OFR2 run on monoclinic In₅Al₃Sb₈ (Pm), neutral V_In (site 4 of 5), 32-atom cell, from the pure elements (remark: doubtful: it includes the strain energy of another functional's geometry) finished: defect formation energy = 2.69 eV
HSE run on Hf2NbGa (P4/mmm), (110) surface, 9.7 Å film finished: density of states within about 0.2 eV of the Fermi energy = 0.905 states/eV per atom